gas-phase ion-pair formation e⁻ + InCl3(NMe3) → InCl2(NMe3)⁺ + Cl⁻ + e⁻ | B2GP-PLYP-D3(BJ)//ωB97X-D3(BJ) (remark: not checked against measurements) | thermochemical threshold energy at 0 K: 7.23 eV
reaction SiCl2(g) + e⁻ → SiCl⁺(g) + Cl⁻(g) + e⁻ | ωB97M-V//ωB97X-D3(BJ) (remark: not checked against measurements) | thermochemical threshold energy at 0 K: 8.08 eV
gas-phase dissociative ionization e⁻ + Si(NMe2)3(NEtMe) → Si(NMe2)3⁺ + NEtMe + 2 e⁻ | B2GP-PLYP-D3(BJ)//ωB97X-D3(BJ) (remark: not checked against measurements) | thermochemical threshold energy at 0 K: 9.00 eV
gas-phase reaction e + RuHCl → RuCl + H⁺ + 2e | B2GP-PLYP-D3(BJ)//ωB97X-D3(BJ) (remark: not checked against measurements; a ground state's spin is unsure) | thermochemical threshold energy at 0 K: 15.87 eV
gas-phase dissociative electron attachment e⁻ + SiMe(NEt2) → SiMe⁻ + NEt2 | PBE0-D3(BJ)//ωB97X-D3(BJ) (remark: not checked against measurements) | thermochemical threshold energy at 0 K: 2.92 eV
gas-phase dissociative ionization e⁻ + GaCl2(StBu) → GaCl(StBu) + Cl⁺ + 2 e⁻ | r2SCAN-D4//ωB97X-D3(BJ) (remark: not checked against measurements) | thermochemical threshold energy at 0 K: 17.19 eV
gas-phase dissociative electron attachment e⁻ + HfPhCl3 → HfCl3⁻ + Ph | ωB97M-V//ωB97X-D3(BJ) (remark: not checked against measurements) | thermochemical threshold energy at 0 K: 2.52 eV
I-atom loss on electron ionization of gaseous C2F5I (products: C2F5⁺ + I + 2 e⁻), parent molecule: pentafluoroiodoethane | PBE0-D3(BJ)//ωB97X-D3(BJ) | thermochemical threshold energy at 0 K: 11.43 eV
capture of a free electron by vapor-phase Ni(CO)4 with dissociation to Ni(CO)3⁻ + CO | CCSD(T)//ωB97X-D3(BJ) (remark: not checked against measurements) | thermochemical threshold energy at 0 K: 0.24 eV
reaction MoO3(g) + e⁻ → MoO2⁺(g) + O⁻(g) + e⁻ | CCSD(T)//ωB97X-D3(BJ) (remark: not checked against measurements; some of this molecule's thresholds have a large triples correction) | thermochemical threshold energy at 0 K: 13.05 eV
gas-phase dissociative electron attachment e⁻ + SiHMeCl2 → SiHCl2 + CH3⁻ | CCSD(T)//ωB97X-D3(BJ) (remark: not checked against measurements) | thermochemical threshold energy at 0 K: 3.91 eV
gas-phase dissociative electron attachment e⁻ + SiH3(iBu) → SiH2(iBu)⁻ + H | B2GP-PLYP-D3(BJ)//ωB97X-D3(BJ) (remark: not checked against measurements) | thermochemical threshold energy at 0 K: 2.71 eV
gas-phase dissociative ionization e⁻ + Al(OiPr)2 → Al(OiPr) + OiPr⁺ (rearranged) + 2 e⁻ | CCSD(T)//ωB97X-D3(BJ) (remark: not checked against measurements) | thermochemical threshold energy at 0 K: 8.50 eV
gas-phase dissociative electron attachment e⁻ + tBu-dad → (CH3)3CNCHCNC(CH3)3 + H⁻, parent molecule: 1,4-di-tert-butyl-1,4-diazabutadiene | ωB97M-V//ωB97X-D3(BJ) (remark: not checked against measurements) | thermochemical threshold energy at 0 K: 3.22 eV
dissociative electron attachment to gas-phase Sn(O2CH) giving O2CH⁻ and Sn | CCSD(T)//ωB97X-D3(BJ) (remark: not checked against measurements; an atom's spin-orbit lowering may be too small) | thermochemical threshold energy at 0 K: 0.64 eV
the gas-phase ion-pair formation e⁻ + GaMe2(OPh) → GaMe2⁺ + OPh⁻ + e⁻ | ωB97M-V//ωB97X-D3(BJ) (remark: not checked against measurements) | thermochemical threshold energy at 0 K: 7.15 eV